Calculated properties

Crystal, Symmetry, System, Method, Work function Φ [eV]
ThAu2Sn, P63/mmc, (10-11) surface, r2SCAN, 3.61
RhPO4, Cmcm, (112) surface, r2SCAN, 7.05
Pd2InSn(111) slab, "Fm-3m, No. 225", -, r2SCAN, 4.63
LiSrO, P4/nmm, (110) surface, PBEsol, 2.15
Ba3Au4Ga4, Immm, (112) surface, r2SCAN, 3.05
Hf6CN(2-1-12) slab, "P-31c, No. 163", -, r2SCAN, 3.92
TaMo3(110) slab, "P4/nmm, No. 129", -, r2SCAN, 4.56
CaSc3O4(01-15) slab, "R-3m, No. 166", -, r2SCAN, 3.11